At the DFT-r2SCAN level, interstitial Ge (Ge_i) in cubic YGe64 (P-43m) shows a volume change on inserting one Ge atom of 13.8 Å3 and a change in total cell magnetisation on addition of one germanium atom of 0.00 μB.